First-principles data

chromium iron arsenide (CrFeAs) (P6̄2m), substitutional tungsten on the chromium site, substitution level 1/9 by MACE-MPA-0 (machine-learned potential) (remark: not the ground state) => energy of substitution 0.4 eV
BaSr2Cu (R3m), Sc substituting for Sr (site 1 of 2), 1 in 14 by DFT (r2SCAN) => energy of substitution 0.7 eV
Ti-Ru compound Ti₃Ru (P4/mmm), substitutional tantalum on the titanium site (14-fold site), substitution level 1/24 by DFT (PBEsol) => energy of substitution 0.0 eV
zirconium iridium boride (ZrIr₃B₄) (P6₃/m), substitutional carbon on the boron site (6-fold site), substitution level 1/16 by DFT (PBEsol) => energy of substitution 2.5 eV
Ga₂O₇Si₂ (P2₁/c), substitutional aluminum on the gallium site, substitution level 1/8 by DFT (r2SCAN) => energy of substitution -3.0 eV
hexagonal Sb₂Te, substitutional indium on the antimony site (site 2 of 3), substitution level 1/24 by DFT (LDA) (remark: doubtful: it includes the strain energy of another functional's geometry) => energy of substitution -0.4 eV
CsCl-type CuPd, substitutional germanium on the copper site, substitution level 1/16 by PET-OMAD-S (machine-learned potential) => energy of substitution -1.9 eV
Pd-Au-Al compound Pd₂AuAl (P4/mmm), substitutional copper on the palladium site, substitution level 1/16 by r2SCAN+SOC (remark: doubtful: it includes the strain energy of another functional's geometry) => energy of substitution 0.9 eV
HfAsP (P4/nmm), Zr substituting for Hf, 1 in 8 by SevenNet-l3i5 (machine-learned potential) => energy of substitution -0.2 eV
CaCuSn (P4/nmm), Mn substituting for Cu, 1 in 8 by r2SCAN+rVV10 => energy of substitution 0.0 eV
Mo₂S₅Te₃W₂ (P3m1), substitutional arsenic on the tellurium site (site 3 of 3), substitution level 1/9 by rev-vdW-DF2 => energy of substitution 0.4 eV
Mg-Pd-Zn compound MgPd₉Zn₂ (P4/mmm), substitutional aluminum on the zinc site, substitution level 1/8 by DFT (PBEsol) => energy of substitution -1.2 eV
dinickel boride (I4/mcm), substitutional indium on the boron site, substitution level 1/8 by DFT (PBEsol) => energy of substitution 4.1 eV
ordered Hf₀.₅Ti₀.₅Te₂ (Imma), substitutional indium on the hafnium site, substitution level 1/4 by DFT (r2SCAN) => energy of substitution 2.3 eV
LaPdAs (P63/mmc), Zn substituting for As, 1 in 8 by MACE-MPA-0 (machine-learned potential) => energy of substitution 2.1 eV
Y4PSe2S (P2/m), Br substituting for S, 1 in 4 by DFT (PBEsol) => energy of substitution 2.1 eV